crystal  symmetry  functional  enthalpy of formation [eV per atom]
Ba3InSe4Br  No. 140  r2SCAN+rVV10  -2.0